DFT results

tetragonal Mg$_2$Pd$_3$Zn(110) surface [P4/mmm, tetragonal], film thickness 8.4 Å
functional: WC
remark: doubtful
density of states N(E) averaged over approximately E$_F$ ± 0.2 eV: 0.362 states/eV per atom

LaBi$_3$, (100) film, ~9 Å thick ({110} of the parent tetragonal lattice)
functional: v2-sregTM
density of states N(E) averaged over approximately E$_F$ ± 0.2 eV: 0.623 states/eV per atom

tetragonal ScNi$_2$P$_2$(100) surface [I4/mmm, tetragonal], film thickness 5.6 Å
functional: DFT (PBEsol)
density of states N(E) averaged over approximately E$_F$ ± 0.2 eV: 0.658 states/eV per atom

Ti2MoC3 [Pnma], (001) surface, 13.7 Å film
functional: hybrid DFT (HSE06)
density of states N(E) averaged over approximately E$_F$ ± 0.2 eV: 0.266 states/eV per atom

RuRh2Pd [R-3m]
functional: DFT (PBEsol)
density of states N(E) averaged over approximately E$_F$ ± 0.2 eV: 1.017 states/eV per atom
mean Fermi speed: 5.049 10⁵ m/s
isotropic shear modulus μ (Hill approximation): 144.8 GPa
Young's modulus (Voigt–Reuss–Hill average): 370.1 GPa
elastic stiffness constant C$_{11}$: 524.0 GPa
elastic stiffness constant C$_{12}$: 182.0 GPa

hexagonal Hf$_2$AlB$_6$(10-10) surface [P6/mmm, hexagonal], film thickness 9.2 Å
functional: hybrid DFT (HSE06)
density of states N(E) averaged over approximately E$_F$ ± 0.2 eV: 0.290 states/eV per atom

hexagonal Sr$_2$Cu$_3$Al$_6$(10-10) surface [P-62m, hexagonal], film thickness 20.1 Å
functional: r2SCAN+D3(BJ)-ATM
remark: doubtful
density of states N(E) averaged over approximately E$_F$ ± 0.2 eV: 0.319 states/eV per atom

rhombohedral ordered Ag$_3$In$_{0.5}$Al$_{0.5}$(11-20) surface [R-3, rhombohedral], film thickness 11.5 Å
functional: DFT (LDA)
density of states N(E) averaged over approximately E$_F$ ± 0.2 eV: 0.276 states/eV per atom

tetragonal MgAgBi(001) surface [P4/nmm, tetragonal], film thickness 20.6 Å
functional: DFT (PBEsol)
density of states N(E) averaged over approximately E$_F$ ± 0.2 eV: 0.234 states/eV per atom

tetragonal HfCo$_2$Ga$_5$(100) surface [I4/mmm, tetragonal], film thickness 3.9 Å
functional: DFT (r2SCAN)
density of states N(E) averaged over approximately E$_F$ ± 0.2 eV: 0.582 states/eV per atom
spin polarisation of the electronic states near the Fermi level: -15.90 %
largest local spin magnetic moment μ$_{spin}$: 1.713 μB

orthorhombic ScZr$_2$In$_3$(010) surface [Cmmm, orthorhombic], film thickness 13.3 Å
functional: DFT (PBEsol)
density of states N(E) averaged over approximately E$_F$ ± 0.2 eV: 1.076 states/eV per atom

D1a WNi$_4$
functional: OFR2
density of states N(E) averaged over approximately E$_F$ ± 0.2 eV: 0.927 states/eV per atom

tetragonal Nb$_4$Ru$_5$Zn(110) surface [P4/mmm, tetragonal], film thickness 8.9 Å
functional: DFT (PBEsol)
remark: doubtful
density of states N(E) averaged over approximately E$_F$ ± 0.2 eV: 0.649 states/eV per atom

tetragonal SrMgZnGe$_2$ [I-4m2, tetragonal]
functional: AM05
density of states N(E) averaged over approximately E$_F$ ± 0.2 eV: 0.312 states/eV per atom

monoclinic ZnAl$_3$(010) surface [C2/m, monoclinic], film thickness 7.0 Å
functional: DFT (r2SCAN)
density of states N(E) averaged over approximately E$_F$ ± 0.2 eV: 0.398 states/eV per atom

tetragonal CoPt$_2$(110) surface [I4/mmm, tetragonal], film thickness 5.7 Å
functional: hybrid DFT (HSE06)
density of states N(E) averaged over approximately E$_F$ ± 0.2 eV: 0.431 states/eV per atom
spin polarisation of the electronic states near the Fermi level: -25.92 %
largest local spin magnetic moment μ$_{spin}$: 2.589 μB

tetragonal TaCu$_5$(110) surface [P4/mmm, tetragonal], film thickness 5.7 Å
functional: DFT (r2SCAN)
remark: doubtful
density of states N(E) averaged over approximately E$_F$ ± 0.2 eV: 0.483 states/eV per atom

Fe8Co2Si [C2/m], (100) surface, 6.9 Å film
functional: hybrid DFT (HSE06)
density of states N(E) averaged over approximately E$_F$ ± 0.2 eV: 0.308 states/eV per atom
spin polarisation of the electronic states near the Fermi level: -35.14 %
largest local spin magnetic moment μ$_{spin}$: 3.214 μB

MgIrZn, (110) film, t ≈ 9 Å, outermost Mg atoms replaced with Al
functional: DFT (r2SCAN)
density of states N(E) averaged over approximately E$_F$ ± 0.2 eV: 0.508 states/eV per atom

CrRh$_2$, (001) film, t ≈ 11 Å, outermost Cr atoms replaced with W
functional: DFT (PBEsol)
density of states N(E) averaged over approximately E$_F$ ± 0.2 eV: 0.932 states/eV per atom

orthorhombic AgCuAu$_2$Sn$_2$(010) surface [Cmme, orthorhombic], film thickness 19.9 Å
functional: DFT (PBEsol)
density of states N(E) averaged over approximately E$_F$ ± 0.2 eV: 0.372 states/eV per atom

Ta4WMo, (110) film, about 9 Å thick, with Cr for the outermost W
functional: DFT (r2SCAN)
density of states N(E) averaged over approximately E$_F$ ± 0.2 eV: 0.834 states/eV per atom
spin polarisation of the electronic states near the Fermi level: -5.17 %

Zr5AlPb2 [I4/mcm], (101) surface, 7.4 Å film
functional: HSEsol
density of states N(E) averaged over approximately E$_F$ ± 0.2 eV: 0.605 states/eV per atom

tetragonal CaMnSb$_2$(100) surface [P4/nmm, tetragonal], film thickness 10.7 Å
functional: hybrid DFT (HSE06)
remark: not the ground state
density of states N(E) averaged over approximately E$_F$ ± 0.2 eV: 0.359 states/eV per atom
spin polarisation of the electronic states near the Fermi level: 5.32 %
largest local spin magnetic moment μ$_{spin}$: 4.205 μB